Simulation summary

At the optB88-vdW level, monoclinic Pd<sub>3</sub>Pt<sub>6</sub>ScY<sub>2</sub> (C2/m) (biaxially strained by +1.5% in the (010) plane) shows a density of electronic states g(E) within roughly 0.4 eV on either side of the Fermi level of 0.709 states/eV per atom, a strain energy per atom of 6.817 meV atom⁻¹ and an average of the two in-plane principal stresses (tension taken as positive) of 4.221 GPa. At the LDA level, trigonal In<sub>2</sub>CdMg<sub>9</sub> (P-3m1) shows a density of electronic states g(E) within roughly 0.4 eV on either side of the Fermi level of 0.417 states/eV per atom. According to vdW-DF3-opt2, Y3Hg2In (P4/mmm) has a density of electronic states g(E) within roughly 0.4 eV on either side of the Fermi level of 0.851 states/eV per atom. According to HSE06, orthorhombic Al<sub>3</sub>Zn<sub>3</sub>Cu<sub>3</sub>Ni<sub>2</sub>Co (Cmm2) has a density of electronic states g(E) within roughly 0.4 eV on either side of the Fermi level of 0.325 states/eV per atom and an enthalpy of mixing ΔH<sub>mix</sub> from the P4mm end members NiCuZnAl and CoCuZnAl of 57.85 meV atom⁻¹. According to r²SCAN, tetragonal Co<sub>2</sub>Rh<sub>3</sub> (I4/mmm) has a density of electronic states g(E) within roughly 0.4 eV on either side of the Fermi level of 1.062 states/eV per atom, a spin polarisation of the electronic states near the Fermi level of -30.16 % and a maximum spin magnetic moment on a single atom of 2.244 μB. According to PBEsol, orthorhombic MnTi<sub>3</sub>Ba<sub>2</sub>As<sub>4</sub>O<sub>2</sub> (Fmmm) has a density of electronic states g(E) within roughly 0.4 eV on either side of the Fermi level of 0.530 states/eV per atom, a spin polarisation of the electronic states near the Fermi level of -7.63 %, a Hill shear modulus of 41.78 GPa, a Hill-averaged Young's modulus of 106.3 GPa, a highest Γ-point phonon frequency of the simulation cell of 563.9 cm^-1 and a maximum spin magnetic moment on a single atom of 2.794 μB. At the HSE06 level, triclinic Nb<sub>4</sub>Ta<sub>4</sub>VHf (P-1) shows a density of electronic states g(E) within roughly 0.4 eV on either side of the Fermi level of 1.032 states/eV per atom, a highest Γ-point phonon frequency of the simulation cell of 205.2 cm^-1 and an enthalpy of mixing ΔH<sub>mix</sub> from the C2/m end members VTa<sub>2</sub>Nb<sub>2</sub> and HfTa<sub>2</sub>Nb<sub>2</sub> of 3.058 meV atom⁻¹. At the OFR2 level, tetragonal GaInAs<sub>2</sub> (P4/nmm) (remark: doubtful) shows a density of electronic states g(E) within roughly 0.4 eV on either side of the Fermi level of 0.361 states/eV per atom. At the PBEsol level, monoclinic La<sub>6</sub>Te<sub>4</sub>SO (C2/m) (at a pressure of 8 GPa) shows a density of electronic states g(E) within roughly 0.4 eV on either side of the Fermi level of 0.521 states/eV per atom. At the WC level, cubic Sn<sub>8</sub>Pt<sub>3</sub>Ir (Pm-3m) (remark: doubtful) shows a density of electronic states g(E) within roughly 0.4 eV on either side of the Fermi level of 0.387 states/eV per atom. At the r²SCAN+SOC level, monoclinic Fe<sub>3</sub>YLa<sub>2</sub>Si<sub>6</sub> (C2/m) (+2.25% shear, axes [100] and [010]) shows a density of electronic states g(E) within roughly 0.4 eV on either side of the Fermi level of 0.702 states/eV per atom, a strain energy per atom of 1.763 meV atom⁻¹ and a shear stress of 1.458 GPa. At the AM05 level, PtRhB2 (F222) shows a density of electronic states g(E) within roughly 0.4 eV on either side of the Fermi level of 0.480 states/eV per atom. At the LDA level, tetragonal AuCoSr<sub>4</sub> (P4/mmm) shows a density of electronic states g(E) within roughly 0.4 eV on either side of the Fermi level of 1.182 states/eV per atom and a maximum spin magnetic moment on a single atom of 0.000 μB. According to mBEEF, MgCd3Ge8 (R-3m) has a density of electronic states g(E) within roughly 0.4 eV on either side of the Fermi level of 0.276 states/eV per atom. According to r²SCAN, orthorhombic MoTa<sub>5</sub> (Cmmm) has a density of electronic states g(E) within roughly 0.4 eV on either side of the Fermi level of 1.112 states/eV per atom and a highest Γ-point phonon frequency of the simulation cell of 194.2 cm^-1. According to r²SCAN, monoclinic MnScLiNaSe<sub>4</sub> (P2/m) has a density of electronic states g(E) within roughly 0.4 eV on either side of the Fermi level of 0.234 states/eV per atom, a spin polarisation of the electronic states near the Fermi level of 90.93 %, a highest Γ-point phonon frequency of the simulation cell of 271.8 cm^-1, a maximum spin magnetic moment on a single atom of 4.141 μB and an enthalpy of mixing ΔH<sub>mix</sub> from the P2/m end members Li<sub>2</sub>ScMnSe<sub>4</sub> and Na<sub>2</sub>ScMnSe<sub>4</sub> of 16.57 meV atom⁻¹. At the HISS level, Mo2WRu3Ni6 (C2/m) shows a density of electronic states g(E) within roughly 0.4 eV on either side of the Fermi level of 0.492 states/eV per atom. According to WC, monoclinic In<sub>5</sub>GaAs<sub>2</sub>Bi<sub>4</sub> (C2) has a density of electronic states g(E) within roughly 0.4 eV on either side of the Fermi level of 0.117 states/eV per atom. According to TM, monoclinic V<sub>10</sub>ZrHf (C2/m) has a density of electronic states g(E) within roughly 0.4 eV on either side of the Fermi level of 1.633 states/eV per atom. At the vdW-DF2 level, orthorhombic InAl<sub>2</sub>Y<sub>6</sub>Li<sub>3</sub> (Immm) shows a density of electronic states g(E) within roughly 0.4 eV on either side of the Fermi level of 0.840 states/eV per atom. According to HSE06+D3(BJ), orthorhombic Mo<sub>2</sub>VNbSe<sub>8</sub> (Pmm2) has a density of electronic states g(E) within roughly 0.4 eV on either side of the Fermi level of 0.200 states/eV per atom, a spin polarisation of the electronic states near the Fermi level of -25.45 % and a maximum spin magnetic moment on a single atom of 1.129 μB. According to rMS-RPBEl, orthorhombic Sn<sub>3</sub>PdSr (Fmm2) has a density of electronic states g(E) within roughly 0.4 eV on either side of the Fermi level of 0.342 states/eV per atom. According to PBEsol, AgPS (Pnma) has a density of electronic states g(E) within roughly 0.4 eV on either side of the Fermi level of 0.072 states/eV per atom, a Hill shear modulus of 21.00 GPa, a Hill-averaged Young's modulus of 57.00 GPa, a polycrystalline Poisson's ratio ν (Hill average) of 0.357, a longitudinal acoustic velocity (polycrystalline average) of 4.480 km/s and a transverse elastic wave velocity in the polycrystal of 2.111 km/s. According to rev-vdW-DF2, cubic ZnW<sub>2</sub>O<sub>4</sub> (Fd-3m) (biaxially strained by -0.75% in the (111) plane) has a density of electronic states g(E) within roughly 0.4 eV on either side of the Fermi level of 0.400 states/eV per atom.